First-principles data

crystal & space group & theory & formation energy [eV per atom] \\
\hline
TiPtS4 & P2/m & SevenNet-l3i5+D3(BJ) (machine-learned potential) & -0.91 \\